Calculated properties

Task: estimate the LC-ωPBE-D3(BJ)/SMD//B3LYP-D4 result for HF-mediated Si–N bond breaking with H₃O⁺ participation in the Si(OH)₂F-NHSiH₃ cluster model of SiN_x in aqueous media (3 further explicit waters, etchant at 1 mol/L, its parts already together, associative path) (remark: this method missed its lab check).
Answer: Gibbs free energy of the reactant complex relative to the separated reactants at 25 °C 28.4 kJ mol⁻¹

Task: estimate the RPBE on rescaled r²SCAN geometries result for one P atom captured by the C monovacancy in cubic tantalum carbide [Fm3̄m, cubic] (P next to 6 Ta) (remark: not checked against measurements; the small cell strains the interstitial, raising its energy).
Answer: binding energy Eb between the vacancy and the P interstitial (zero-point vibrations omitted, positive if binding is favourable) 5.12 eV and vacancy trap binding energy for the phosphorus interstitial (attraction positive, r2SCAN ZPVE included) 5.12 eV

Task: estimate the r²SCAN+rVV10 result for a short-circuited LaNiO₃(001)/wurtzite GaN(0001)/LaNiO₃(001) capacitor with NiO₂-terminated electrodes (8 cation planes thick, cubic perovskite LaNiO3 strained to fit the film, single domain, planes counted from the interface that the polarization points away from) (remark: not checked against measurements; an electrode reconstructed; an interface reacted).
Answer: layer-resolved density of states at EF for cation layer 1 0.013 per eV per cation, layer-resolved density of states at EF for cation layer 2 0.0022 per eV per cation, layer-resolved density of states at EF for cation layer 3 0.00040 per eV per cation, layer-resolved density of states at EF for cation layer 4 9.9e-05 per eV per cation, layer-resolved density of states at EF for cation layer 5 0.00011 per eV per cation and layer-resolved density of states at EF for cation layer 6 0.00058 per eV per cation

Q: What does binary-encounter-Bethe (BEB) theory on G0W0 levels//ωB97X-D3(BJ) give for gaseous AsH2(NMe2) (name: (dimethylamino)arsine) (remark: this method missed its lab check)?
A: The maximum total electron-impact ionization cross section is 13.4 Å².

Task: estimate the r2SCAN result for the Crᵢ defect in cubic InAl₃P₄ [P4̄3m, cubic] (an ordered alloy).
Answer: nearest-neighbour distance dNN of Cr (neighbour: P), charge +2 2.36 Å

Q: What does RPBE on r²SCAN geometries give for silver diffusion by exchange with a vacancy in cubic aluminum [Fm3̄m, cubic] (on Al's site, paired with a vacancy of Al) (remark: not checked against measurements)?
A: The migration barrier in all three dimensions is 0.60 eV, the peak energy of the highest impurity–vacancy exchange step, measured from the most strongly bound impurity–vacancy pair is 0.44 eV and the Eb(solute–vacancy), with Eb > 0 for attraction is 0.04 eV.

Task: estimate the PBEsol result for Rh at the coincidence interface of Cu(111) with N-terminated TiN(111) (one solute atom per 0.66 nm², matched at 4:3 surface cells, rotated by 30°, TiN strained by -2.4% and -2.4%) (remark: the same calculation in r2SCAN missed its lab check; an idealized interface, with no sites tried inside the TiN).
Answer: Rice-Wang change in cleavage work per impurity atom (negative when embrittling), impurity left on the Cu side of the cleaved interface 0.10 eV

Q: What does dielectric-dependent r²SCAN hybrid on r²SCAN geometries give for helium interstitial at the Lomer edge dislocation in cubic silicon [Fd3̄m, cubic] (Burgers vector 1/2⟨110⟩, line along ⟨110⟩, glide plane (001), core structure: 5/7 ring, one defect per 15.4 Å of line) (remark: the same calculation in r2SCAN missed its lab check; the crystal between the cell's cores is strongly sheared)?
A: The binding energy to the dislocation in charge state 0 (positive = attractive) is 0.69 eV.

Q: What does rev-vdW-DF2 give for the bond-breaking step CHCHCHC* → CHCHC* + CH* on the Mo/Si-terminated (110) slab of tetragonal MoSi₂ (remark: not checked against measurements)?
A: The energy change of the surface reaction, each species adsorbed on its own is -0.82 eV.

Q: What does optB88-vdW on rev-vdW-DF2 geometries give for an ordered monolayer of the alkyne C8H6 (R-C≡CH → RCC* + ½ H2, R = phenyl) on pristine Co(0001) (3.81 molecules per nm², 2 per cell) (remark: not checked against measurements; noisy by about 0.05 eV)?
A: The bare-surface work function Φ0 is 5.24 eV.

Task: estimate the transition-state theory on r²SCAN+rVV10 result for the etch step (*N)2(*NH)SiH + HCl(g) → (*N)2(*NH)SiCl + H2(g) (HCl replacing H) on β-Si3N4(0001) with 6.0 NH2 and 6.0 NH per nm² (1.50 nm² cell) (remark: this method missed its lab check on barriers; a higher saddle may lie on the way; a proton is already shared or passed in the adsorbed state).
Answer: log base 10 of the per-second reaction rate constant of the adsorbed species at 25 °C -17.9, log base 10 of the per-second reaction rate constant of the adsorbed species at 250 °C -4.4 and log base 10 of the per-second reaction rate constant of the adsorbed species at 600 °C 2.9

Q: What does rev-vdW-DF2 give for Pt(111)-adsorbed Si(CH₃)₃(OC(CH₃)(CHC(CH₃)(O))) (remark: this method missed its lab check)?
A: The energy of adsorption (negative = exothermic) is -1.81 eV and the formation energy ΔEf with respect to gaseous CH₄, H₂O, SiH₄ and H₂ is 3.89 eV.